r2SCAN-D4//ωB97X-D3(BJ) run on the gas-phase dissociation AlMeBr2 → AlBr2 + CH3 (remark: not checked against measurements) finished: bond dissociation energy at 0 K = 3.21 eV
r2SCAN on HSE06 geometries run on monoclinic InGaZnO4 (indium gallium zinc oxide) (P2/m), gallium self-interstitial, Ga and Zn ordered in rows, charge +2, spin 1/2, about Cs symmetry, nucleus: Zn with 5 O at 1.93 to 2.14 Å, 4.81 Å from the atom with the most spin, mean of 2 alike (remark: this charge is never the stable one) finished: net spin on the atom (in its Voronoi cell) = 0.006 electrons
r2SCAN+rVV10 run on free-standing (101) slab of tetragonal (P42/nmc) ZrO2 with 6 cation layers, pristine surface, indexed using lattice parameters 3.6, 3.6 and 5.2 Å (remark: not checked against measurements) finished: mean bond length of O bound to 3 cations (at the surface) = 2.24 Å, mean Bader charge of O bound to 3 cations (at the surface) = -1.34 e, mean bond length of O bound to 4 cations (at the surface) = 2.21 Å, mean Bader charge of O bound to 4 cations (at the surface) = -1.34 e
HSE06 ΔSCF on r2SCAN+rVV10 geometries run on monoclinic HfO2 (-111) surface after fluorination (18.3 × 10¹⁴ F atoms/cm²), surface F atom (bonded to Hf; 0.5 Å below the adsorbate-free surface's top heavy atom) beside reacted AlMe3 (split into CH3Al (on F) and C2H6 (with no bond to the surface)), adsorbed at a surface density of 0.76 × 10¹⁴ per cm² (remark: its lab check passed, but had no case like this; the surface is metastable, as it has a lower form; other products may be lower) finished: core-level F 1s binding energy (from the vacuum level of the adsorbate-free surface, calibrated to one measured line) = 691.27 eV